Task: estimate the r2SCAN+rVV10 result for monoclinic Bi2PN (C2, no. 5).
Answer: cell volume per atom 25.9 A^3/atom

Task: estimate the diffusion Monte Carlo on cohesion (with LDA's fixed nodes) result for monoclinic Mg5Be7As8 (P2_1/m, no. 11).
Answer: DMC cohesive energy 3.15 eV atom⁻¹

Q: What does r²SCAN give for rhombohedral Sc3WN5 (R-3m, no. 166)?
A: The ΔEf is -1.55 eV atom⁻¹.

Task: estimate the r²SCAN result for orthorhombic Hf3TiN5 (Cmcm, no. 63).
Answer: max. atomic moment 0.24 μ_B, magnetisation μ0M 0.00 T, Fermi-level spin polarization magnitude 0.00 % and lowest energy among non-FM spin configurations, referenced to FM -10 meV per magnetic atom

Q: What does an optimally tuned hybrid (PBE-based, with a spin-orbit correction) give for monoclinic Y2MgSnO6 (P2_1/c, no. 14)?
A: The calculated difference between the minimum direct gap and the fundamental gap with the optimally tuned hybrid functional is 0.00 eV.

Task: estimate the r²SCAN result for orthorhombic Mo4B (Pmmn, no. 59).
Answer: cell volume per atom 13.5 A^3/atom

Task: estimate the r²SCAN result for orthorhombic Sr2LaSi (Cmcm, no. 63) (remark: the magnetic order is undecided).
Answer: max. atomic moment 0.08 μ_B, magnetisation μ0M 0.04 T and Fermi-level spin polarization magnitude 9 %

Task: estimate the r²SCAN result for orthorhombic Al2Ge3N4 (Cmc2_1, no. 36).
Answer: calculated bandgap energy 1.11 eV

Task: estimate the r²SCAN result for cubic NbMn6AlC2 (Fm-3m, no. 225).
Answer: cell volume per atom 12.4 A^3/atom

Task: estimate the r²SCAN result for SrInO2(NO2) (P21/c).
Answer: crystal density 4.58 g/cc, formation energy with respect to competing phases 90 meV/atom and cohesive energy per atom 4.56 eV atom⁻¹

Q: What does r²SCAN give for the (001) surface of CaMnNbN3 (Cc) (remark: may be polar)?
A: The surface energy γ is 1.34 J/m².

Task: estimate the r²SCAN result for a (40-3)-oriented surface of monoclinic Ti2BC (C2/m, no. 12).
Answer: surface energy γ 2.40 J/m²

Q: What does r2SCAN+rVV10 give for monoclinic La2MgPtSe5 (P2_1/c, no. 14)?
A: The ΔEf is -1.59 eV atom⁻¹.

Q: What does r²SCAN give for tetragonal Fe6PdCuAl8 (P4/mmm, no. 123)?
A: The bulk modulus B0 is 140 GPa.

Task: estimate the r²SCAN result for tetragonal Tl2MoSe4 (I-42m, no. 121).
Answer: ΔEf -0.48 eV atom⁻¹

Task: estimate the the RPA on formation and cohesion (on r2SCAN's orbitals) result for trigonal Sc2VON2 (P3m1, no. 156).
Answer: compound formation energy from RPA total energies -2.12 eV atom⁻¹